Computed values

| Compound | Case | Theory | Remark | ΔE_seg for the most stable segregation site, bulk Mo substitutional reference (negative = attractive) [eV] |
|---|---|---|---|---|
| P at the Σ17 (530)[001] symmetric tilt boundary in bcc Mo | one solute atom per 0.87 nm² | PBEsol | the same calculation in r2SCAN missed its lab check | -1.60 |